Simulation summary

r²SCAN+rVV10 run on Na3CuTe2 [Pnma] finished: formation energy = -0.81 eV/atom
r²SCAN with independent particles and HSE06's gap, at 589 nm run on KInSe2 [I-42d] finished: birefringence at 589 nm, if that lies below the direct gap = 0.144, refractive index at 589 nm, if that lies below the direct gap = 2.43